crystal  symmetry  method  crystal density [g/cm3]  E_compound − E_competing phases [meV atom⁻¹]  atomisation energy per atom [eV per atom]  D(EF) [per eV per atom]
N3 Ta1 W1 Zn1  P3m1  r2SCAN+rVV10  11.65  121  6.14  0.11